Q: What does r2SCAN meta-GGA give for the (100) surface of IrBiSb in P21/c (6.1 Å film)?
A: The calculated VBM–CBM gap is 0.00 eV.

Task: estimate the HSE06 hybrid DFT result for rhombohedral SrIrZn₂ in R-3m, rhombohedral.
Answer: calculated VBM–CBM gap 0.00 eV

Q: What does rev-vdW-DF2 give for the (100) tetragonal SrRhGa₃ surface in I4mm, tetragonal (thickness t = 10.8 Å)?
A: The calculated VBM–CBM gap is 0.00 eV.

Q: What does HISS give for orthorhombic Cu₂O₃ in Fdd2, orthorhombic?
A: The calculated VBM–CBM gap is 2.34 eV.